First-principles data

Calculations on InGa₂Al₃As₆ (P3m1, #156) (-1.6% uniaxial strain along [11-20]) with r2SCAN yield a theoretical minimum vertical band gap of 0.960 eV. Calculations on NaTaO₂ (P6₃/mmc, #194) with PBEsol yield a hole effective mass (harmonic mean over directions) of 0.630 mₑ, a VRH shear modulus G of 114.0 GPa, a VRH-averaged elastic modulus E of 278.2 GPa, a C11 of 412.3 GPa and a C12 of 112.5 GPa. Calculations on V3TaS2Se4Te2 (P3m1) (on the lattice of W3TaS2Se4Te2) with r2SCAN+D3(BJ) yield a total magnetic moment per atom of 0.30 μB per atom. Calculations on Mn4GaGe3 (R3) (+3.6% biaxial strain in the (10-10) plane, other dimensions held) with PBEsol yield a N(E) within ~0.2 eV of E_F of 0.758 states/eV per atom, a largest on-site spin moment of 2.153 Bohr magnetons, an E(ε) − E(0) of 28.26 meV per atom and an average in-plane stress (tensile positive) of 9.320 GPa. Calculations on KMnCl₃ (Pm-3m, #221) (-1% biaxial strain in the (111) plane) with r2SCAN yield a total magnetic moment per atom of 0.00 μB per atom. Calculations on Fe3AlN4 (R3m) (-1.2% biaxial strain in the (0001) plane) with LDA (remark: doubtful) yield a total magnetic moment per atom of 0.00 μB per atom. With rVV10, we obtain for C₆H₄BBrO₂ (C2/c, #15) (-2.25% biaxial strain in the (001) plane) a m_e* of 1.36 mₑ. With rVV10, we obtain for NiSnBi (R-3m, #166) an atomic volume of 24.1 Å3/atom. Calculations on LuCoF₅ (C2/c, #15) with r2SCAN yield a lattice parameter a of 8.857 angstrom, a cell parameter along the b axis of 6.643 angstrom, a lattice constant c of 7.371 angstrom, a ρ of 5.506 g/cm3, a mean NN distance of 2.033 angstrom and a β angle of the conventional unit cell of 113.8 °. With mBJ, we obtain for wolframite-type FeNbO₄ (+2% biaxial strain in the (001) plane) a largest on-site spin moment of 4.160 Bohr magnetons. Calculations on C₆H₇N₃O₃ (P2₁/c, #14) (+1.6% biaxial strain in the (001) plane, other dimensions held) with N12 (remark: doubtful) yield a hole effective mass (harmonic mean over directions) of 6.337 mₑ. With PBEsol, we obtain for Cr₄SnS₈ (F-43m, #216) (spins parallel) an atomic volume of 19.2 Å3/atom. Calculations on NbB3 (R-3m) with PET-OMat-S (machine-learned potential) yield an atomic volume of 9.1 Å3/atom. Calculations on Ga₅Sn₃ (P4/mmm, #123) with PBEsol yield an atomic volume of 21.0 Å3/atom. Calculations on an atomically thin sheet of ZnCl₂ with LDA yield a minimum optical phonon frequency ω_min at the Γ point (imaginary modes negative) of 132.4 cm⁻¹. With N12, we obtain for Cu₂HgGeSeTe₃ (Cm, #8) an atomic volume of 27.0 Å3/atom.